LAK on r2SCAN geometries gives a Zn atom (bonded to 4 O; 3.61 Å from the defect) at interstitial H (charge +1; as a hydroxyl; nearest metals In at 2.6 Å, In at 2.6 Å, In at 2.7 Å, Ga at 2.8 Å and Ga at 2.8 Å) in InGaZnO4 (amorphous, low density, 5.53 g/cm³) (remark: such values missed their lab check; a learned potential made the glass; includes a lasting rearrangement of the glass) a quadrupole coupling C_Q of ⁶⁷Zn of 32.3 MHz.